{"formula": "PtSn4", "sg": "Ccce", "case": "(110) surface, 11.2 Å film", "xc": "r2SCAN+rVV10", "remark": "doubtful: it includes the strain energy of another functional's geometry", "specific surface energy [J/m^2]": 0.8}
{"formula": "FeB-type YNi", "case": "(001)-oriented surface, 5.4-Å-thick slab", "xc": "PBEsol", "specific surface energy [J/m^2]": 1.4}
{"formula": "zinc-blende GaP", "sg": "F-43m, No. 216", "case": "(110)-oriented surface, 11.7-Å-thick slab", "experiment": "surface energy = 1.5 J/m² (single crystal, (110) face, indentation bend fracture)", "xc": "PBE", "specific surface energy [J/m^2]": 0.7}
{"formula": "TaTiC2", "sg": "P4/mmm, No. 123", "case": "(110)-oriented surface, 6.6-Å-thick slab", "xc": "PBE", "specific surface energy [J/m^2]": 1.5}
{"formula": "β-Si3N4", "case": "(0001)-oriented surface, 4.4-Å-thick slab", "experiment": "Si3N4 (phase not stated): mean surface energy = 1.8 J/m² (clean powder surface)", "xc": "SCAN", "remark": "doubtful: it includes the strain energy of another functional's geometry", "specific surface energy [J/m^2]": 3.2}
{"formula": "InGaAlN3", "sg": "P21, No. 4", "case": "(001)-oriented surface, 14.6-Å-thick slab", "xc": "PBE", "remark": "doubtful: it includes the strain energy of another functional's geometry", "specific surface energy [J/m^2]": 1.9}
{"formula": "Y2Pd2Pb", "sg": "P4/mbm, No. 127", "case": "(100)-oriented surface, 7.7-Å-thick slab", "xc": "rev-vdW-DF2", "remark": "doubtful: it includes the strain energy of another functional's geometry", "specific surface energy [J/m^2]": 1.3}
{"formula": "TiSb2", "sg": "I4/mcm, No. 140", "case": "(101)-oriented surface, 10.8-Å-thick slab", "xc": "LDA", "remark": "doubtful: it includes the strain energy of another functional's geometry", "specific surface energy [J/m^2]": 1.2}
{"formula": "CdHgSTe", "sg": "P3m1", "case": "(11-20) surface, 4.3 Å film", "xc": "PBE", "remark": "doubtful: it includes the strain energy of another functional's geometry", "specific surface energy [J/m^2]": 0.1}
{"formula": "PtNiSi", "sg": "F-43m, No. 216", "case": "(110)-oriented surface, 9.7-Å-thick slab", "xc": "MACE-MPA-0 (machine-learned potential)", "specific surface energy [J/m^2]": 1.5}
{"formula": "Rh2Cu3Al5", "sg": "Cm, No. 8", "case": "(010)-oriented surface, 8.2-Å-thick slab", "xc": "MACE-MPA-0 (machine-learned potential)", "specific surface energy [J/m^2]": 1.4}
{"formula": "fcc Tc", "case": "(001)-oriented surface, 15.5-Å-thick slab", "xc": "PBE+rVV10L", "remark": "doubtful: it includes the strain energy of another functional's geometry", "specific surface energy [J/m^2]": 3.4}
{"formula": "Ag2Ni3Sn2", "sg": "Cm, No. 8", "case": "(010)-oriented surface, 6.0-Å-thick slab", "xc": "PBEsol", "specific surface energy [J/m^2]": 1.2}
{"formula": "TiOF", "sg": "R-3m, No. 166", "case": "(0001)-oriented surface, 11.5-Å-thick slab", "xc": "MACE-MPA-0 (machine-learned potential)", "specific surface energy [J/m^2]": -0.1}
{"formula": "wurtzite AlP", "sg": "P63mc, No. 186", "case": "(10-10)-oriented surface, 6.7-Å-thick slab", "xc": "r2SCAN", "remark": "doubtful: it includes the strain energy of another functional's geometry", "specific surface energy [J/m^2]": 0.9}
{"formula": "PbCrO4", "sg": "P21/c", "case": "(001) surface, 3.5 Å film", "xc": "PET-MAD-S 1.6 (machine-learned potential)", "specific surface energy [J/m^2]": 0.3}
{"formula": "TiAl", "sg": "P-6m2, No. 187", "case": "(11-20)-oriented surface, 5.8-Å-thick slab", "xc": "EAM (force field)", "specific surface energy [J/m^2]": 1.3}
{"formula": "tetragonal PdF2", "case": "(100)-oriented surface, 12.0-Å-thick slab", "xc": "LDA", "remark": "doubtful: it includes the strain energy of another functional's geometry", "specific surface energy [J/m^2]": 0.7}
{"formula": "In2GaAsSb2", "sg": "Imm2, No. 44", "case": "(010)-oriented surface, 8.6-Å-thick slab", "xc": "PET-MAD-S 1.6 (machine-learned potential)", "specific surface energy [J/m^2]": 0.4}
{"formula": "TaNbN", "sg": "P4/nmm", "case": "(100) surface, 4.7 Å film", "xc": "PBE", "specific surface energy [J/m^2]": 2.4}
{"formula": "Cd5S2SeTe2", "sg": "R3m, No. 160", "case": "(11-20)-oriented surface, 4.3-Å-thick slab", "xc": "PBE", "remark": "doubtful: it includes the strain energy of another functional's geometry", "specific surface energy [J/m^2]": 0.2}
{"formula": "CoWP", "sg": "Pnma, No. 62", "case": "(010)-oriented surface, 7.5-Å-thick slab", "xc": "PBE", "specific surface energy [J/m^2]": 2.5}
{"formula": "PbSO3", "sg": "P21/m", "case": "(010) surface, 8.0 Å film", "xc": "PBEsol", "specific surface energy [J/m^2]": 0.4}
{"formula": "CaGeSi", "sg": "R3m, No. 160", "case": "(11-20)-oriented surface, 9.8-Å-thick slab", "xc": "r2SCAN", "specific surface energy [J/m^2]": 1.0}